Task: estimate the DFT-PBEsol result for rhombohedral NaAgYInI6 (R3, #146) ((0001) plane strained biaxially by +1%) (remark: without LO-TO splitting).
Answer: highest phonon wavenumber at q = 0 (without LO–TO splitting) 157 1/cm